Computed values

HSE06 predicts that tetragonal Y2PdGe2 (P4/mbm, tetragonal) has a DOS within ~0.4 eV of E_F of 0.473 states/eV per atom.

TM gives the (11-20) surface of Sc3Zr (P-6m2) (9.8 Å film) (remark: doubtful: it includes the strain energy of another functional's geometry) a specific surface energy of 1.59 J/m2.

SevenNet-l3i5 (machine-learned potential) gives YScO3 (Pnma) a volume per atom of 12.6 Å3/atom.

r2SCAN+SOC predicts that Nb substituting for Zr in YSc2ZrSb2 (I4mm) (1 in 5) has a DOS within ~0.4 eV of E_F of 0.923 states/eV per atom.

BLYP predicts that the point defect Cd_Nb in fergusonite YNbO4 (C2/c, monoclinic) (1 in 4) has a cell spin magnetic moment of 2.999 μ_B and a highest spin moment of any atom of 0.412 μ_B.

vdW-DF-cx predicts that a 2D slab of In3GaSe4 (remark: doubtful) has an ionization potential of 6.04 eV.

HSE06 gives the point defect As_Te in tetragonal AgInTe2 (I-42d, tetragonal) (1 in 16) a calculated max. energy gap near E_F of 0.844 eV and a calculated HOMO-LUMO gap of 0.000 eV. Experiment gives undoped AgInTe2 (chalcopyrite, I-42d) a band gap of 0.95 eV (thermal gap at 0 K).

HSE06 gives orthorhombic Ca2PdZn7 (C222, orthorhombic) (remark: doubtful) a DOS within ~0.4 eV of E_F of 0.328 states/eV per atom.

PBEsol gives Sc4SbAs3O12 (R3m) an average high-frequency dielectric constant of 4.255, a static refractive index n(0) averaged over directions of 2.063 and a linear birefringence (e-ray index minus o-ray index) of -0.134.

PBEsol gives the point defect P_Se in monoclinic Cd6S5Se (P2/m, monoclinic) (1 in 4) a substitutional energy of 1.82 eV.

LDA gives the (100) surface of TiNi5Cu2 (I4/mmm) (3.6 Å film) a DOS within ~0.2 eV of E_F of 1.103 states/eV per atom.

r2SCAN+rVV10 predicts that hexagonal Au5Cu (P-62m, hexagonal) has a DOS within ~0.4 eV of E_F of 0.314 states/eV per atom.

BLYP gives a (010)-oriented surface of orthorhombic Pt4NiGa (Cmmm, orthorhombic) (11.1 Å film) (remark: doubtful: it includes the strain energy of another functional's geometry) a specific surface energy of 1.09 J/m2.

HSE06 predicts that the point defect Va_Hf^{0} in tetragonal HfZrO4 (I41md, tetragonal) (24-atom cell, from the pure elements) has a defect formation energy of 17.05 eV.

r2SCAN+D3(BJ) gives the (11-20) surface of corundum-type Ti2O3 (R-3c) (7.6 Å film) an ionization potential of 3.92 eV.

LDA predicts that monoclinic Co4Si3Ge (Cm, monoclinic) has a DOS within ~0.4 eV of E_F of 0.589 states/eV per atom.